Computed values

reaction MoH2Cp2* → MoH2(cyclo[CCHCHCHCH])(Cp)* + H* on Mo(321) precovered with 10.8 O per nm², cell cross-section 1.67 nm^2 by rev-vdW-DF2 (remark: this method missed its lab check on clean surfaces' barriers; the barrier may be too low, as DFT didn't follow the whole path; the path may rise further; only an estimate, as no saddle converged) => transition-state level on the energy profile, with the gas-phase reactant as zero -1.11 eV
the reaction Sc(Me-amd)3* → Sc(Me-amd)2* + Me-amd* on Al/Sc-terminated Al3Sc(111) precovered with 6.9 H per nm², 2.03 nm² cell, Me-amd: N,N'-dimethylacetamidinate by RPBE//rev-vdW-DF2 (remark: the layer rearranges into a higher form than its reference, and a lower one may exist; the search may have missed a lower arrangement of the layer) => transition-state level on the energy profile, with the gas-phase reactant as zero 1.11 eV